Computed values

Ca5Mg (P4/mmm), (1 1 0) surface plane, 8.4 Å thin film / GGA-PBEsol / surface energy per unit area 0.54 J/m^2
BaAu (Pnma), (100) surface, 8.3 Å film / optB88-vdW (remark: doubtful: it includes the strain energy of another functional's geometry) / surface energy per unit area 0.66 J/m^2